First-principles data

crystal & symmetry & functional & E$_{form}$ [eV/atom] \\
\hline
CsRbCdBe2O4 & Cm & MACE-MPA-0+D3(BJ) (machine-learned potential) & -1.90 \\
chalcopyrite silver aluminium diselenide & - & DFT (PBEsol) & -0.57 \\